First-principles data

- triclinic Pd₅Ag₂Si₃ (#2): r2SCAN mean atomic volume 15 Å³ per atom
- rhombohedral lithium antimony hexafluoride(011̄2) (#148): r2SCAN surface energy σ 0.2 J m-2
- tetragonal BeB₂O₄ (#82): HSE06 calculated minimum vertical gap between the valence and conduction bands 9.00 eV
- orthorhombic MgCo₂O₃ (#65): r2SCAN+U mean atomic volume 10 Å³ per atom
- half-Heusler ScPdBi (F-43m), (110) surface: r2SCAN surface energy σ 1.1 J m-2
- hexagonal Os₃Te (#194): r2SCAN mean atomic volume 16 Å³ per atom
- AlTi2N3 (P63/mmc): r2SCAN mean atomic volume 9 Å³ per atom
- hexagonal FeIr (#194): r2SCAN mean atomic volume 13 Å³ per atom